Simulation summary

| Crystal | Space group | Case | Theory | Remark | Result |
|---|---|---|---|---|---|
| tetragonal (P4mm) PbTiO3(001) sandwiched between short-circuited Cr(001) electrodes | - | 16 cation planes thick, ending in TiO2 below and PbO above, bcc Cr strained to fit the film, abrupt single-domain model | RPBE on r2SCAN+rVV10 geometries | not checked against measurements; carriers spilled into the film in r2SCAN+rVV10, so barriers and fields reflect a pinned band edge, not the interface; sensitive to the k-mesh | shift in the average of the top and bottom electron barriers on switching the polarization from down to up 0.22 eV |
| cubic Y2O3 | Ia-3 | Al on Y's site, on the Y site with 6 O neighbours at a mean 2.28 Å, net spin 2 μB at charge +2 and 1 μB at charge +1 | HISS | such values missed their lab check | emission bandwidth at 0 K for electron capture by a center of charge +2 0.58 eV |
| hydroxylated m-HfO2(001) with 7.6 bridging OH/nm² | - | band of the O-H stretch of hydrogen-bonded OH bonded to two Hf (the 3rd highest in wavenumber of 3 such; one mode per cell) at the reacting site before the step O-H* + (O)2HfCl2* → (O)3HfCl* + HCl (earlier: HfCl4 binds at O-H and loses Cl as HCl, then the grafted group loses Cl as HCl to another O-H; one surface proton had also moved), 1.1 nm² cell | r2SCAN+rVV10 | such values missed their lab check in r2SCAN+rVV10; rough for a hydrogen-bonded group | band position with Morse anharmonic correction 2702 cm-1 |
| IGZO | P2/m, #10 | nitrogen–hydrogen defect pair (N_O–H_i), with its cations ordered, on the O site with 2 Ga + 2 Zn neighbours at a mean 2.03 Å, net spin 1 μB at charge +1 and 0 μB at charge 0, in a metastable form at charge +1 | DD-r2SCAN | one charge is never the lowest (negative U); the pair isn't bound at some charges | (+/0) defect level above the top of the valence band 1.02 eV; (+/0) defect level below the bottom of the conduction band 3.06 eV |
| interstitial W in amorphous GeSe | - | charge +6, mean over cells' lowest sites | DFT-r2SCAN | this method missed its lab check; a learned potential made the glass | shortest W–X distance (X = any atom) 2.48 Å |
| cubic boron nitride | - | nitrogen antisite on the boron site (N_B), charge +1, spin 1/2, about C3v symmetry, nucleus: N with 4 B at 1.55 to 1.57 Å, 2.4 Å from the atom with the most spin, mean of 3 alike | r2SCAN on HSE06 geometries | - | ¹⁴N quadrupole coupling constant e²qQ/h -0.17 MHz; spin-up minus spin-down electron count in the atom's Voronoi cell 0.023 electrons |
| ZnTe | F-43m | Sn on Zn's site, in its lowest form at each charge | DFT-r2SCAN | not checked against measurements | trace of the relaxation volume tensor for q = +1, EF at the VBM 26.4 Å³; relaxation volume (charge state +1, electron reservoir at the CBM) 42.5 Å³; strain derivative of the defect formation energy, dE_f/dε, for biaxial tension in the (001) plane, q = +1, EF at the VBM -75 meV/%; strain derivative of the defect formation energy under uniaxial tension along [110], charge state +1, Fermi level at the VBM -37 meV/% |
| amorphous In-Ga oxide (In:Ga = 1:5) | - | In atom (bonded to 6 O; 2.92 Å from the defect) at interstitial H (charge +1; as a hydroxyl; nearest metals Ga at 2.5 Å, Ga at 2.6 Å, In at 2.8 Å, Ga at 2.8 Å and In at 2.9 Å) | HSE06 on r2SCAN geometries | such values missed their lab check, which had only other elements; a learned potential made the glass | quadrupole coupling constant C_Q of ¹¹⁵In -274 MHz |